Task: estimate the MACE-MPA-0 (machine-learned potential) result for In₃Sb₂ (space group P-3m1).
Answer: formation energy from the elements -0.02 eV/atom

Q: What does DFT-PBEsol give for Bi₃Zr₄AsSe₄ (space group Cm)?
A: The formation energy from the elements is -0.89 eV/atom.